LAK + Boltzmann transport with a constant mean free path gives CaAuIn (Pnma) (r2SCAN structure, axes b < a < c) (remark: not checked against measurements) a transverse orbital magnetoresistance Δρ/ρ at Bλ = 100 T nm (averaged over three axes) of 2.3 %, a transverse orbital magnetoresistance Δρ/ρ at Bλ = 1000 T nm (averaged over three axes) of 50 %, a three-axis-averaged longitudinal orbital magnetoresistance at Bλ = 100 T·nm of 1.0 % and a three-axis-averaged longitudinal orbital magnetoresistance at Bλ = 1000 T·nm of 18 %.
PBEsol + Boltzmann transport with a constant mean free path predicts that Sr3Ge2N2 (P2_1/m, monoclinic) (geometry optimized at the r²SCAN level, axis convention b < a < c) (remark: not checked against measurements) has a transverse orbital magnetoresistance Δρ/ρ at Bλ = 100 T nm (averaged over three axes) of 1.4 %, a transverse orbital magnetoresistance Δρ/ρ at Bλ = 1000 T nm (averaged over three axes) of 71 %, a three-axis-averaged longitudinal orbital magnetoresistance at Bλ = 100 T·nm of 1.1 % and a three-axis-averaged longitudinal orbital magnetoresistance at Bλ = 1000 T·nm of 46 %.
LAK + Boltzmann transport with a constant mean free path gives ScCoB4 (Pbam) (r2SCAN structure, axes c < a < b) (remark: not checked against measurements) a transverse orbital magnetoresistance Δρ/ρ at Bλ = 100 T nm (averaged over three axes) of 1.2 %, a transverse orbital magnetoresistance Δρ/ρ at Bλ = 1000 T nm (averaged over three axes) of 40 %, a three-axis-averaged longitudinal orbital magnetoresistance at Bλ = 100 T·nm of 0.54 % and a three-axis-averaged longitudinal orbital magnetoresistance at Bλ = 1000 T·nm of 16 %.
LAK + Boltzmann transport with a constant mean free path predicts that SrPdIn2 (Cmcm, orthorhombic) (r²SCAN geometry, a < c < b setting) (remark: not checked against measurements) has a transverse orbital magnetoresistance Δρ/ρ at Bλ = 100 T nm (averaged over three axes) of 2.5 %, a transverse orbital magnetoresistance Δρ/ρ at Bλ = 1000 T nm (averaged over three axes) of 47 %, a three-axis-averaged longitudinal orbital magnetoresistance at Bλ = 100 T·nm of 0.75 % and a three-axis-averaged longitudinal orbital magnetoresistance at Bλ = 1000 T·nm of 16 %.
r2SCAN + SOC + Boltzmann transport with a constant mean free path gives L21 Ni2TiIn (r²SCAN geometry) (remark: not checked against measurements; the lattice has imaginary phonons at 295 K in one or more functionals) a transverse orbital magnetoresistance Δρ/ρ at Bλ = 100 T nm (averaged over three axes) of 1.3 %, a transverse orbital magnetoresistance Δρ/ρ at Bλ = 1000 T nm (averaged over three axes) of 39 %, a three-axis-averaged longitudinal orbital magnetoresistance at Bλ = 100 T·nm of 0.85 % and a three-axis-averaged longitudinal orbital magnetoresistance at Bλ = 1000 T·nm of 14 %.
LAK + Boltzmann transport with a constant mean free path predicts that ZrCo2Si2 (I4/mmm) (r2SCAN structure) (remark: not checked against measurements) has a transverse orbital magnetoresistance Δρ/ρ at Bλ = 100 T nm (averaged over three axes) of 0.82 %, a transverse orbital magnetoresistance Δρ/ρ at Bλ = 1000 T nm (averaged over three axes) of 29 %, a three-axis-averaged longitudinal orbital magnetoresistance at Bλ = 100 T·nm of 0.32 % and a three-axis-averaged longitudinal orbital magnetoresistance at Bλ = 1000 T·nm of 9.3 %.
r2SCAN + SOC + Boltzmann transport with a constant mean free path predicts that Ta2NiSe5 (Cmcm) (r2SCAN structure, axes a < b < c) (remark: not checked against measurements; without dispersion, so weakly bound layers or chains may lie too far apart) has a transverse orbital magnetoresistance Δρ/ρ at Bλ = 100 T nm (averaged over three axes) of 6.6 %, a transverse orbital magnetoresistance Δρ/ρ at Bλ = 1000 T nm (averaged over three axes) of 150 %, a three-axis-averaged longitudinal orbital magnetoresistance at Bλ = 100 T·nm of 2.8 % and a three-axis-averaged longitudinal orbital magnetoresistance at Bλ = 1000 T·nm of 19 %.
r2SCAN + Boltzmann transport with a constant mean free path gives hexagonal Ni2Si (r²SCAN geometry) (remark: not checked against measurements; the lattice has imaginary phonons at 295 K in one or more functionals) a transverse orbital magnetoresistance Δρ/ρ at Bλ = 100 T nm (averaged over three axes) of 0.73 %, a transverse orbital magnetoresistance Δρ/ρ at Bλ = 1000 T nm (averaged over three axes) of 19 %, a three-axis-averaged longitudinal orbital magnetoresistance at Bλ = 100 T·nm of 0.38 % and a three-axis-averaged longitudinal orbital magnetoresistance at Bλ = 1000 T·nm of 9.6 %.
LAK + Boltzmann transport with a constant mean free path predicts that YNi12B6 (R-3m) (r2SCAN structure) (remark: not checked against measurements) has a transverse orbital magnetoresistance Δρ/ρ at Bλ = 100 T nm (averaged over three axes) of 2.4 %, a transverse orbital magnetoresistance Δρ/ρ at Bλ = 1000 T nm (averaged over three axes) of 52 %, a three-axis-averaged longitudinal orbital magnetoresistance at Bλ = 100 T·nm of 1.1 % and a three-axis-averaged longitudinal orbital magnetoresistance at Bλ = 1000 T·nm of 23 %.
r2SCAN + Boltzmann transport with a constant mean free path predicts that Lu3TlC (Pm-3m, cubic) (r²SCAN geometry) (remark: not checked against measurements; its Fermi surface is small, so slight doping could change this greatly) has a transverse orbital magnetoresistance Δρ/ρ at Bλ = 100 T nm (averaged over three axes) of 7.6 %, a transverse orbital magnetoresistance Δρ/ρ at Bλ = 1000 T nm (averaged over three axes) of 230 %, a three-axis-averaged longitudinal orbital magnetoresistance at Bλ = 100 T·nm of 2.2 % and a three-axis-averaged longitudinal orbital magnetoresistance at Bλ = 1000 T·nm of 17 %.
HSE06 + Boltzmann transport with a constant mean free path gives YCuAl (P-62m, hexagonal) (r²SCAN geometry) (remark: not checked against measurements) a transverse orbital magnetoresistance Δρ/ρ at Bλ = 100 T nm (averaged over three axes) of 2.5 %, a transverse orbital magnetoresistance Δρ/ρ at Bλ = 1000 T nm (averaged over three axes) of 51 %, a three-axis-averaged longitudinal orbital magnetoresistance at Bλ = 100 T·nm of 1.0 % and a three-axis-averaged longitudinal orbital magnetoresistance at Bλ = 1000 T·nm of 19 %.
HSE06 + Boltzmann transport with a constant mean free path predicts that MgAg2In (Fm-3m) (r2SCAN structure) (remark: not checked against measurements; the lattice has imaginary phonons at 295 K in one or more functionals) has a transverse orbital magnetoresistance Δρ/ρ at Bλ = 100 T nm (averaged over three axes) of 1.1 %, a transverse orbital magnetoresistance Δρ/ρ at Bλ = 1000 T nm (averaged over three axes) of 26 %, a three-axis-averaged longitudinal orbital magnetoresistance at Bλ = 100 T·nm of 0.55 % and a three-axis-averaged longitudinal orbital magnetoresistance at Bλ = 1000 T·nm of 17 %.